Simulation summary

PBEsol run on Zr3Cu2Zn [Fd-3m] finished: N(E) within ~0.4 eV of E_F = 1.003 states/eV per atom
PBE run on chalcopyrite ZnGeAs₂ (110), 8.1 Å thick film finished: conduction band minimum below the vacuum level = 4.51 eV [lab value: ZnGeAs2 (chalcopyrite, I-42d): electron affinity = 4.2 eV]